DFT results

At the DFT-r2SCAN level, Ga on As's site next to O on As's site in zinc-blende GaAs (space group F-43m) (charge -1, Cs symmetry, atom: the defect's O, with 3 Ga as neighbours) shows a largest principal self-force constant with all other atoms frozen of 8.39 eV/Å², a self-force constant along the middle principal axis with the rest of the lattice frozen of 8.08 eV/Å² and a self-force constant along the softest principal axis with the rest of the lattice frozen of 3.62 eV/Å².

According to DFT-r2SCAN, the Si–Ge complex (Si_Y–Ge_Y) in cubic yttria (charge -2, C1 symmetry, atom: the defect's Si, with 3 O and 1 Ge as neighbours) has a largest principal self-force constant with all other atoms frozen of 37.7 eV/Å², a self-force constant along the middle principal axis with the rest of the lattice frozen of 30.3 eV/Å² and a self-force constant along the softest principal axis with the rest of the lattice frozen of 20.1 eV/Å².

According to DFT-r2SCAN, the H–B complex (Hᵢ–B_N) in h-boron nitride (at the measured lattice, charge 0, Cs symmetry, atom: the defect's H, with 2 B as neighbours) has a largest principal self-force constant with all other atoms frozen of 19.0 eV/Å², a self-force constant along the middle principal axis with the rest of the lattice frozen of 7.30 eV/Å², a self-force constant along the softest principal axis with the rest of the lattice frozen of 2.11 eV/Å² and a decrease in harmonic zero-point energy on replacing hydrogen with deuterium of 78 meV.

At the DFT-r2SCAN level, the Sr–C complex (Sr_Zr–C_O) in m-zirconium dioxide (charge +2, at a 3-fold site of O, C1 symmetry, atom: the defect's C, with 2 O and 2 Zr as neighbours) (remark: the structure may be metastable in r2SCAN) shows a largest principal self-force constant with all other atoms frozen of 53.0 eV/Å², a self-force constant along the middle principal axis with the rest of the lattice frozen of 44.2 eV/Å² and a self-force constant along the softest principal axis with the rest of the lattice frozen of 12.9 eV/Å².

At the DFT-r2SCAN level, the H–As complex (Hᵢ–As_Ge) in germanium-I (at the measured lattice, charge 0, C3v symmetry, atom: the defect's H, with 1 Ge as neighbours) (remark: the cell may be too small) shows a largest principal self-force constant with all other atoms frozen of 11.5 eV/Å², a self-force constant along the middle principal axis with the rest of the lattice frozen of 2.15 eV/Å², a self-force constant along the softest principal axis with the rest of the lattice frozen of 2.13 eV/Å² and a decrease in harmonic zero-point energy on replacing hydrogen with deuterium of 59 meV.

At the DFT-r2SCAN level, the vacancy–Al complex (V_N–Al_Si) in β-silicon nitride (charge -1, Cs symmetry, atom: the defect's Al, with 3 N as neighbours) shows a largest principal self-force constant with all other atoms frozen of 22.6 eV/Å², a self-force constant along the middle principal axis with the rest of the lattice frozen of 16.9 eV/Å² and a self-force constant along the softest principal axis with the rest of the lattice frozen of 11.9 eV/Å².

At the DFT-r2SCAN level, B on Si's site next to C on Si's site in 3C-SiC (space group F-43m) (3C polytype, charge +1, Cs symmetry, atom: the defect's B, with 3 C as neighbours) (remark: the structure may be metastable in r2SCAN) shows a largest principal self-force constant with all other atoms frozen of 22.9 eV/Å², a self-force constant along the middle principal axis with the rest of the lattice frozen of 22.6 eV/Å² and a self-force constant along the softest principal axis with the rest of the lattice frozen of 14.5 eV/Å².

At the DFT-r2SCAN level, the P–O complex (P_In–O_P) in ZB indium phosphide (charge +3, C3v symmetry, atom: the defect's P, with 1 O and 3 P as neighbours) shows a largest principal self-force constant with all other atoms frozen of 51.3 eV/Å², a self-force constant along the middle principal axis with the rest of the lattice frozen of 13.7 eV/Å² and a self-force constant along the softest principal axis with the rest of the lattice frozen of 13.7 eV/Å².

At the DFT-r2SCAN level, B on Ga's site next to interstitial F in wurtzite GaN (space group P63mc) (charge -1, C3v symmetry, atom: the defect's B, with 1 F and 3 N as neighbours) shows a largest principal self-force constant with all other atoms frozen of 40.6 eV/Å², a self-force constant along the middle principal axis with the rest of the lattice frozen of 16.9 eV/Å² and a self-force constant along the softest principal axis with the rest of the lattice frozen of 16.3 eV/Å².

According to DFT-r2SCAN, the Sn–N complex (Sn_C–N_C) in cubic diamond (carbon) (charge 0, Cs symmetry, atom: the defect's N, with 2 C and 1 Sn as neighbours) has a largest principal self-force constant with all other atoms frozen of 59.2 eV/Å², a self-force constant along the middle principal axis with the rest of the lattice frozen of 55.2 eV/Å² and a self-force constant along the softest principal axis with the rest of the lattice frozen of 23.6 eV/Å².

At the DFT-r2SCAN level, the Y–O complex (Y_Ca–O_F) in cubic calcium fluoride (charge 0, C3v symmetry, atom: the defect's O, with 1 Y, 3 Ca and 6 F as neighbours) shows a largest principal self-force constant with all other atoms frozen of 15.8 eV/Å², a self-force constant along the middle principal axis with the rest of the lattice frozen of 8.82 eV/Å² and a self-force constant along the softest principal axis with the rest of the lattice frozen of 8.71 eV/Å².

At the DFT-r2SCAN level, H in an interstitial position (Hᵢ) in zinc-blende gallium antimonide (charge +1, C3v symmetry, atom: the defect's H, with 1 Sb and 1 Ga as neighbours) shows a largest principal self-force constant with all other atoms frozen of 11.7 eV/Å², a self-force constant along the middle principal axis with the rest of the lattice frozen of 0.40 eV/Å², a self-force constant along the softest principal axis with the rest of the lattice frozen of 0.39 eV/Å² and a decrease in harmonic zero-point energy on replacing hydrogen with deuterium of 44 meV.

At the DFT-r2SCAN level, the N–Mg complex (N_P–Mg_Ga) in cubic gallium phosphide (charge -1, C3v symmetry, atom: the defect's Mg, with 1 N and 3 P as neighbours) shows a largest principal self-force constant with all other atoms frozen of 9.01 eV/Å², a self-force constant along the middle principal axis with the rest of the lattice frozen of 6.78 eV/Å² and a self-force constant along the softest principal axis with the rest of the lattice frozen of 6.75 eV/Å².

According to DFT-r2SCAN, N on O's site next to N on O's site in HfO2 (space group Pca21) (charge +3, at a 3-fold site of O and a 4-fold site of O, C1 symmetry, atom: one of the defect's two N, with 1 N and 3 Hf as neighbours) has a largest principal self-force constant with all other atoms frozen of 101.4 eV/Å², a self-force constant along the middle principal axis with the rest of the lattice frozen of 5.34 eV/Å² and a self-force constant along the softest principal axis with the rest of the lattice frozen of 3.41 eV/Å².

At the DFT-r2SCAN level, S on O's site in beta-Ga2O3 (space group C2/m) (charge 0, at a 3-fold site of O, Cs symmetry, atom: the defect's S, with 3 Ga as neighbours) shows a largest principal self-force constant with all other atoms frozen of 23.9 eV/Å², a self-force constant along the middle principal axis with the rest of the lattice frozen of 13.8 eV/Å² and a self-force constant along the softest principal axis with the rest of the lattice frozen of 10.7 eV/Å².

At the DFT-r2SCAN level, the H–Y complex (Hᵢ–Y_Zr) in zircon-type ZrSiO₄ (charge 0, C1 symmetry, atom: the defect's H, with 1 O as neighbours) (remark: the structure may be metastable in r2SCAN) shows a largest principal self-force constant with all other atoms frozen of 36.3 eV/Å², a self-force constant along the middle principal axis with the rest of the lattice frozen of 5.43 eV/Å², a self-force constant along the softest principal axis with the rest of the lattice frozen of 2.01 eV/Å² and a decrease in harmonic zero-point energy on replacing hydrogen with deuterium of 90 meV.

According to DFT-r2SCAN, the P–Hf complex (P_Ge–Hf_Ge) in hexagonal germania (charge +1, C1 symmetry, atom: the defect's P, with 4 O as neighbours) has a largest principal self-force constant with all other atoms frozen of 69.3 eV/Å², a self-force constant along the middle principal axis with the rest of the lattice frozen of 59.8 eV/Å² and a self-force constant along the softest principal axis with the rest of the lattice frozen of 59.0 eV/Å².

At the DFT-r2SCAN level, the H–Y complex (Hᵢ–Y_La) in hexagonal lanthana (space group P-3m1) (charge +1, C1 symmetry, atom: the defect's H, with 1 O, 1 Y and 2 La as neighbours) shows a largest principal self-force constant with all other atoms frozen of 39.8 eV/Å², a self-force constant along the middle principal axis with the rest of the lattice frozen of 4.78 eV/Å², a self-force constant along the softest principal axis with the rest of the lattice frozen of 1.52 eV/Å² and a decrease in harmonic zero-point energy on replacing hydrogen with deuterium of 89 meV.

According to DFT-r2SCAN, the H–vacancy complex (Hᵢ–V_Mo) in 2H-molybdenum disulphide (space group P6₃/mmc) (2H polytype, at the measured lattice, charge -3, Cs symmetry, atom: the defect's H, with 1 S as neighbours) (remark: the structure may be metastable in r2SCAN) has a largest principal self-force constant with all other atoms frozen of 23.6 eV/Å², a self-force constant along the middle principal axis with the rest of the lattice frozen of 1.68 eV/Å², a self-force constant along the softest principal axis with the rest of the lattice frozen of 1.58 eV/Å² and a decrease in harmonic zero-point energy on replacing hydrogen with deuterium of 69 meV.

According to DFT-r2SCAN, the H–H complex (Hᵢ–Hᵢ) in rhombohedral LAO (space group R-3c) (charge +2, Ci symmetry, atom: the other of the defect's two H, with 1 O and 2 La as neighbours) has a largest principal self-force constant with all other atoms frozen of 40.8 eV/Å², a self-force constant along the middle principal axis with the rest of the lattice frozen of 4.75 eV/Å², a self-force constant along the softest principal axis with the rest of the lattice frozen of 1.84 eV/Å² and a decrease in harmonic zero-point energy on replacing hydrogen with deuterium of 90 meV.

At the DFT-r2SCAN level, Si on Hf's site next to Si on Hf's site in HfSiO4 (space group I41/amd) (charge +3, C1 symmetry, atom: one of the defect's two Si, with 4 O as neighbours) (remark: further local modes may be missing) shows a largest principal self-force constant with all other atoms frozen of 66.9 eV/Å², a self-force constant along the middle principal axis with the rest of the lattice frozen of 40.0 eV/Å² and a self-force constant along the softest principal axis with the rest of the lattice frozen of 26.1 eV/Å².

At the DFT-r2SCAN level, Ga on Si's site next to P on Ge's site in zinc-blende SiGe (space group F-43m) (an ordered alloy, charge 0, C3v symmetry, atom: the defect's P, with 3 Si and 1 Ga as neighbours) shows a largest principal self-force constant with all other atoms frozen of 12.3 eV/Å², a self-force constant along the middle principal axis with the rest of the lattice frozen of 12.3 eV/Å² and a self-force constant along the softest principal axis with the rest of the lattice frozen of 11.0 eV/Å².

At the DFT-r2SCAN level, the vacancy–O complex (V_Al–O_N) in w-aluminum nitride (charge -1, C1 but nearly Cs symmetry, atom: the defect's O, with 3 Al as neighbours) shows a largest principal self-force constant with all other atoms frozen of 22.8 eV/Å², a self-force constant along the middle principal axis with the rest of the lattice frozen of 20.7 eV/Å² and a self-force constant along the softest principal axis with the rest of the lattice frozen of 8.21 eV/Å².